When SrCaMgTeO6 (111) in Pc is calculated with r²SCAN, the surface energy is 1.44 J/m². When the (331) surface of AuBe5-type ZrNi5 in F-43m is calculated with r²SCAN, the surface energy is 2.50 J/m².